With optB88-vdW//rev-vdW-DF2, we obtain for *CH<sub>3</sub>N(CH<sub>3</sub>)CH<sub>2</sub>CH<sub>2</sub>NCH<sub>3</sub> → *CH<sub>3</sub>N(CH<sub>3</sub>)CH<sub>2</sub>CHNCH<sub>3</sub> + *H on CoSi<sub>2</sub>(111) (Si-terminated) (remark: the same calculation in rev-vdW-DF2 missed its lab check) a reaction barrier measured from the adsorbed reactant of 1.09 eV.
Calculations on cyclo[CH(CH<sub>2</sub>CH<sub>3</sub>)CH<sub>2</sub>CH<sub>2</sub>CH<sub>2</sub>CH<sub>2</sub>]* → cyclo[C(CH<sub>2</sub>CH<sub>3</sub>)CH<sub>2</sub>CH<sub>2</sub>CH<sub>2</sub>CH<sub>2</sub>]* + H* on Ru(10-11) with RPBE//rev-vdW-DF2 (remark: the reactant is unbound in this method, so this means little) yield a reaction barrier measured from the adsorbed reactant of 1.03 eV.